Calculated properties

[PBEsol with a finer k-mesh on r2SCAN+rVV10 geometries] shorted metal-ferroelectric-metal structure of Pca2_1 Hf0.5Zr0.5O2(001) with Mo(110) as top and bottom electrodes, 8 cation planes thick, ordered alloy, bcc Mo strained to fit the film, abrupt single-domain model, polarization counted from cubic fluorite, with Nb in place of all the outermost cations and 1/2 O added for each outermost cation at its top interface, at the bottom electrode (remark: the same calculation in r2SCAN+rVV10 missed its lab check; includes any change in the interface's bonding): ΔΦB for electrons (P away from electrode − P toward electrode) = 0.08 eV
[LDA on r2SCAN+rVV10 geometries] shorted metal-ferroelectric-metal structure of Pca2_1 Hf0.5Zr0.5O2(001) with Ti-terminated TiN(111) as top and bottom electrodes, 8 cation planes thick, ordered alloy, rock-salt TiN strained to fit the film, abrupt single-domain model, polarization counted from cubic fluorite, with Nb in place of the metal of the electrode's first plane at its top interface, at the bottom electrode (remark: the same calculation in r2SCAN+rVV10 missed its lab check; includes any change in the interface's bonding): ΔΦB for electrons (P away from electrode − P toward electrode) = 0.48 eV
[r2SCAN+rVV10] a shorted capacitor of wurtzite AlN (0001) between Ti-ended TiN(111) electrodes, 8 cation planes thick, rock-salt TiN strained to fit the film, abrupt single-domain model, with 2/3 N added for each outermost cation at its top interface, at the bottom electrode (remark: this method missed its lab check; an electrode reconstructed; includes any change in the interface's bonding): ΔΦB for electrons (P away from electrode − P toward electrode) = -0.42 eV, effective screening length λ_eff = -0.014 angstrom
[PBEsol with a finer k-mesh on r2SCAN+rVV10 geometries] (001)-oriented polar orthorhombic Hf0.5Zr0.5O2 film (space group Pca2_1) between two short-circuited RuAl(110) electrodes, 8 cation planes thick, ordered alloy, CsCl-type RuAl strained to fit the film, abrupt single-domain model, polarization counted from cubic fluorite, with 1 O removed for each outermost cation at its top interface, at the top electrode (remark: the same calculation in r2SCAN+rVV10 missed its lab check; a band edge may be pinned at the Fermi level; includes any change in the interface's bonding): ΔΦB for electrons (P away from electrode − P toward electrode) = 1.00 eV
[TASK on r2SCAN+rVV10 geometries] slab of Pca2_1 Hf0.5Zr0.5O2(111) in contact on both sides with the (111) surface of short-circuited platinum electrodes, 6 cation planes thick, ordered alloy, fcc Pt strained to fit the film, abrupt single-domain model, polarization counted from cubic fluorite, with 1/2 O added for each outermost cation at its top interface, at the bottom electrode (remark: the same calculation in r2SCAN+rVV10 missed its lab check; an electrode reconstructed; includes any change in the interface's bonding): ΔΦB for electrons (P away from electrode − P toward electrode) = 0.29 eV
[PBEsol on r2SCAN+rVV10 geometries] short-circuited capacitor of wurtzite Al0.67Sc0.33N (0001) between a W(110) bottom electrode and an Al(111) top electrode, 8 cation planes thick, ordered alloy with zigzag chains of the rarer cation, bcc W and fcc Al strained to fit the film, abrupt single-domain model, at the bottom electrode (remark: the same calculation in r2SCAN+rVV10 missed its lab check; an electrode reconstructed; includes any change in the interface's bonding): ΔΦB for electrons (P away from electrode − P toward electrode) = -0.54 eV
[PBEsol on r2SCAN+rVV10 geometries] shorted metal-ferroelectric-metal structure of Pca2_1 Hf0.5Zr0.5O2(001) with W(110) as top and bottom electrodes, 8 cation planes thick, ordered alloy, bcc W strained to fit the film, abrupt single-domain model, polarization counted from cubic fluorite, with 1/2 F added for each outermost cation at its top interface, at the bottom electrode (remark: the same calculation in r2SCAN+rVV10 missed its lab check; includes any change in the interface's bonding): ΔΦB for electrons (P away from electrode − P toward electrode) = -0.39 eV
[PBEsol with a finer k-mesh on r2SCAN+rVV10 geometries] capacitor stack at 0 V (film: wurtzite Zn0.67Mg0.33O (0001), both electrodes: Ti-terminated TiB2 (0001)), 8 cation planes thick, ordered alloy with zigzag chains of the rarer cation, AlB2-type TiB2 strained to fit the film, single domain (remark: the same calculation in r2SCAN+rVV10 missed its lab check; the electrode is strained by up to 7.3%; an interface reacted; carriers spilled into the film in r2SCAN+rVV10, so barriers and fields reflect a pinned band edge, not the interface; includes any change in the interface's bonding): ΔΦB for electrons (P away from electrode − P toward electrode) = -1.40 eV